Calculated properties

Formula	Symmetry	Method	Electron band mass [m_0]
C₂₄H₂₈N₂O₆	P1̄	r2SCAN+rVV10	15.00
CH5N5O	Fdd2	r2SCAN+rVV10	7.10